Computed values

HSE06 run on Cs3Zn(NO3)I4 (Pnma) finished: computed band gap Eg = 4.47 eV